Computed values

Calculations on the sodium iridium oxide Na4IrO4 [I4/m, #87] with DFT-r2SCAN yield a formation energy per atom of -1.44 eV per atom.
With r2SCAN+rVV10, we obtain for LaSbO4 [P21/c, #14] a formation energy per atom of -2.63 eV per atom.
Calculations on In4As2Se3 [P1] with r2SCAN+rVV10 yield a formation energy per atom of -0.53 eV per atom.
With DFT-r2SCAN, we obtain for the sodium ruthenium oxide NaRuO3 [Imma, #74] a formation energy per atom of -1.37 eV per atom.
Calculations on calcite-type CrBO3 with r2SCAN+U yield a formation energy per atom of -2.55 eV per atom.
Calculations on the scandium silver carbide ScAgC [I4/mmm, #139] with DFT-r2SCAN yield a formation energy per atom of -0.11 eV per atom.
With DFT-r2SCAN, we obtain for Sc5Pt2Bi [Cmcm] a formation energy per atom of -0.94 eV per atom.
Calculations on the gold ruthenium oxide Au2RuO5 [Pnnm, #58] with DFT-r2SCAN yield a formation energy per atom of -0.43 eV per atom.
With r2SCAN+U, we obtain for Fe2O(AsO4) [P2/c] a formation energy per atom of -1.56 eV per atom.
Calculations on FeInHf2O6 [P21/c] with r2SCAN+U yield a formation energy per atom of -2.89 eV per atom.
With r2SCAN+U, we obtain for Sr2LuMn2FeO9 [Pnma, #62] a formation energy per atom of -2.61 eV per atom.
Calculations on Mg3Ta2N4 [R-3m] with DFT-r2SCAN yield a formation energy per atom of -1.13 eV per atom.
Calculations on the Co-Pd-Ga compound CoPd4Ga3 [Pbam, #55] with DFT-r2SCAN yield a formation energy per atom of -0.48 eV per atom.
With r2SCAN+U, we obtain for the zinc iron oxide Zn7Fe22O40 [Cm, #8] a formation energy per atom of -1.67 eV per atom.
With r2SCAN+rVV10, we obtain for AgHg6AlTe8 [P-42m] a formation energy per atom of -0.22 eV per atom.
With r2SCAN+rVV10, we obtain for the platinum scandium sulfide PtSc2S4 [C2/c, #15] a formation energy per atom of -1.62 eV per atom.